Simulation summary

Ni$_4$SiGe$_3$ [Pm], (001)-plane biaxial strain: +2%
functional: DFT (PBE)
volume: 14 Å3/atom

calcite-type AlBO3 [R-3c], +3% biaxial strain in the (0001) plane, other dimensions held
functional: DFT (PBEsol)
strain energy E$_s$: 25.92 meV/atom
mean in-plane stress σ$_∥$ (positive = tensile): 16.94 GPa

Re$_2$Al [I4/mmm]
functional: DFT (PBEsol)
DOS within ~0.2 eV of E$_F$: 0.448 states/eV per atom
avg. Fermi velocity v$_F$: 4.881 10⁵ m/s

Mo$_2$SSe$_3$ [P3m1]
functional: PBE+D3(BJ)
cell parameter a: 3.244 Å
unit cell dimension c: 12.57 Å
mass per unit volume: 6.683 g/cc
mean NN distance: 2.485 Å

SnVS$_2$Se$_2$, two-dimensional (2D) nanosheet
functional: HSE06 hybrid DFT
calculated VBM–CBM gap: 0.0 eV

InGaTe$_2$, two-dimensional (2D) nanosheet
functional: SCAN
remark: doubtful
VBM depth below vacuum: 5.5 eV

BaPbHf2O6 [Pmm2]
functional: LAK
volume: 15 Å3/atom

Li2CuAlAs2 [R3m], at 10 GPa
functional: LAK
remark: doubtful: so small a gap may close between the k-points
calculated VBM–CBM gap: 0.1 eV

Ag2In [P63/mmc]
functional: PBE+SOC
DOS within ~0.2 eV of E$_F$: 0.260 states/eV per atom

Cu$_2$SiO$_4$ [I4$_1$/amd], (001)-plane biaxial strain: +0.8%
functional: SevenNet-l3i5 (machine-learned potential)
volume: 11 Å3/atom

MgHgZnS3 [P3m1], -1.6% biaxial strain in the (0001) plane
functional: HSE06 hybrid DFT
calculated VBM–CBM gap: 2.0 eV

Co$_4$Hf$_4$Si$_7$ [I4/mmm]
functional: r2SCAN meta-GGA
volume: 14 Å3/atom

tetragonal La2CoO4 [I4/mmm]
functional: vdW-DF2
remark: doubtful: it includes the strain energy of another functional's geometry
ΔH$_f$: -2.9 eV atom⁻¹

VTa$_2$NbC$_4$ [Pmm2], [100] axis strained uniaxially by -2.25%
functional: r2SCAN meta-GGA
cell parameter a: 3.055 Å
unit-cell edge length b: 4.417 Å
unit cell dimension c: 6.281 Å
mass per unit volume: 10.85 g/cc
mean NN distance: 2.168 Å
shortest bond length from C to its first coordination sphere: 2.146 Å

ReMoO$_6$ [P4mm]
functional: SevenNet-l3i5 (machine-learned potential)
volume: 14 Å3/atom

Hf2ZrS2Se4, sheet, +1.5% uniaxial strain in its plane, at right angles to a shortest lattice vector
functional: r2SCAN meta-GGA
remark: without LO-TO splitting
maximum zone-center phonon frequency (no LO-TO splitting): 301 cm-1